Computed values

Ta3SiN [Cmcm], (130) surface
functional: DFT (r2SCAN)
work function Φ: 3.99 eV

Hf$_{3}$Sn(010) surface [Cmcm, #63]
functional: DFT (r2SCAN)
work function Φ: 4.15 eV

Sc2GeAs [Cmcm], (101) surface
functional: DFT (r2SCAN)
work function Φ: 4.05 eV

Sc$_{6}$CP$_{2}$(10$\bar{2}$) surface [P2$_{1}$/c, #14]
functional: DFT (PBEsol)
work function Φ: 3.22 eV

FeCoB(130) surface [Fmmm, #69]
functional: DFT (r2SCAN)
work function Φ: 4.81 eV

La$_{2}$Al$_{7}$(20$\bar{1}$) surface [C2/m, #12]
functional: DFT (r2SCAN)
work function Φ: 3.84 eV

SrCu$_{5}$P$_{3}$(010) surface [Cmcm, #63]
functional: DFT (r2SCAN)
work function Φ: 4.33 eV

AlZr$_{4}$Se$_{8}$(100) surface [F$\bar{4}$3m, #216]
functional: DFT (r2SCAN)
work function Φ: 4.27 eV